Calculated properties

compound	theory	remark	energy of reaction with all species adsorbed separately [eV]
the reaction SiH3N(CH3)2* → SiH2N(CH3)2* + H* on Mo(321)	optB88-vdW//rev-vdW-DF2	not checked against measurements	-0.75